With LDA, we obtain for skutterudite RhSb3 (+2.4% equibiaxial strain in (001), other strain components zero) an elastic strain energy of 20.96 meV/atom and a mean in-plane stress σ_∥ (positive = tensile) of 5.484 GPa. With PET-MAD-S 1.6 (machine-learned potential), we obtain for HfWO4 in Cmmm, #65 (uniaxial strain ε = -2% along [001]) a volume per atom of 11.9 A^3/atom. With HSE, we obtain for La2LuAlO6 in R-3, #148 a computed minimum direct energy gap of 6.387 eV. With GGA-PBE, we obtain for Sn2GeSi7 in Cm (-2% biaxial strain in the (010) plane) a cell parameter a of 20.54 Å, a b-axis length of 4.087 Å, a unit-cell parameter c of 5.623 Å, a mass density of 3.704 g/cm^3, an average nearest-neighbour interatomic distance of 2.394 Å and a shortest Si–X distance (X in the first shell) of 2.337 Å.